Computed values

Formula & System & Method & Remark & Result \\
\hline
interstitial F at the Σ7 (321)[-111] symmetric tilt grain boundary in CsCl-type RuAl & one solute atom per 1.00 nm² & RPBE & not checked against measurements & segregation energy of the most favorable segregation site, with respect to an interstitial site in bulk RuAl (negative for binding) -2.10 eV \\
interstitial F at the coincidence interface of RuAl(110) with Ti-terminated TiN(111) & most stable interstitial site, one solute atom per 1.64 nm², matched at 13:21 surface cells, rotated by 11.3°, TiN strained by 1.7% and -1.2% & r2SCAN & not checked against measurements; an idealized interface, with no sites tried inside the TiN & segregation energy referenced to an interstitial site in bulk RuAl (negative values favor segregation) -3.05 eV \\
hydrogen incorporated interstitially at the coincidence phase boundary between (110)-oriented RuAl and (0001)-oriented titanium & one solute atom per 1.26 nm², matched at 10:18 surface cells, rotated by 5.3°, Ti strained by -2.2% and -4.2% & RPBE & not checked against measurements; an idealized interface, with no sites tried inside the Ti & segregation energy of the most favorable segregation site, with respect to an interstitial site in bulk RuAl (negative for binding) -0.77 eV \\
interstitial N at the coincidence interface of RuAl(110) with Si-terminated 3C-SiC(111) & one solute atom per 1.64 nm², matched at 13:20 surface cells, rotated by 16.1°, SiC strained by 0.8% and -1.3% & RPBE & not checked against measurements; an idealized interface, with no sites tried inside the SiC & segregation energy of the most favorable segregation site, with respect to an interstitial site in bulk RuAl (negative for binding) -1.39 eV \\
interstitial N at the coincidence interface of RuAl(110) with Ta-terminated WC-type TaN(0001) & one solute atom per 1.51 nm², matched at 6:10 surface cells, rotated by 24.7°, TaN strained by 1.6% and -0.5% & RPBE & not checked against measurements; an idealized interface, with no sites tried inside the TaN & segregation energy of the most favorable segregation site, with respect to an interstitial site in bulk RuAl (negative for binding) -1.52 eV \\
interstitial H at the metastable form of the coincidence interface of RuAl(110) with O-terminated α-quartz SiO2(0001) & one solute atom per 1.26 nm², matched at 10:6 surface cells, rotated by 0°, SiO2 strained by 1.1% and -1% & PBEsol & not checked against measurements; an idealized interface, with no sites tried inside the SiO2; the partner has distorted; the clean interface may be only metastable; the interface was relaxed in a higher electronic state & segregation energy of the most favorable segregation site, with respect to an interstitial site in bulk RuAl (negative for binding) -1.13 eV \\